Q: What does Boltzmann equation in r²SCAN+U give for Cr$_2$O(PO$_4$) (#15) (remark: without scattering by spins)?
A: The lattice thermal conductivity anisotropy κ$_{max}$/κ$_{min}$ at 300 K (r2SCAN+U, BTE) is 1.90, the lattice thermal conductivity along the least conductive direction at 300 K (BTE, r2SCAN+U) is 4.93 W/(m·K), the average lattice thermal conductivity at 300 K from the Boltzmann transport equation with r2SCAN+U is 6.48 W/(m·K) and the mean phonon thermal conductivity κ$_{ph}$ at 300 K and 50 nm grain size calculated using r2SCAN with a Hubbard U correction is 4.3 W/(m·K).

Q: What does Boltzmann equation in r²SCAN+U give for Li$_3$Fe$_5$Cr$_{10}$O$_{24}$ (#8) (remark: without scattering by spins)?
A: The lattice thermal conductivity anisotropy κ$_{max}$/κ$_{min}$ at 300 K (r2SCAN+U, BTE) is 1.15, the smallest principal value of the r2SCAN+U lattice thermal conductivity tensor at 300 K is 24.69 W/(m·K) and the average lattice thermal conductivity at 300 K from the Boltzmann transport equation with r2SCAN+U is 26.88 W/(m·K).

Q: What does Boltzmann equation in r²SCAN+U give for MoSi$_2$O$_6$ (#15) (remark: without scattering by spins)?
A: The lattice thermal conductivity anisotropy κ$_{max}$/κ$_{min}$ at 300 K (r2SCAN+U, BTE) is 1.87, the lattice thermal conductivity along the least conductive direction at 300 K (BTE, r2SCAN+U) is 3.43 W/(m·K) and the mean phonon thermal conductivity κ$_{ph}$ at 300 K calculated using r2SCAN with a Hubbard U correction is 4.73 W/(m·K).

Task: estimate the Boltzmann equation in r²SCAN+U result for MoP2O7 (C2) (remark: without scattering by spins).
Answer: lattice thermal conductivity anisotropy κ$_{max}$/κ$_{min}$ at 300 K (r2SCAN+U, BTE) 2.51, lattice thermal conductivity along the least conductive direction at 300 K (BTE, r2SCAN+U) 4.43 W/(m·K) and mean phonon thermal conductivity κ$_{ph}$ at 300 K calculated using r2SCAN with a Hubbard U correction 7.90 W/(m·K)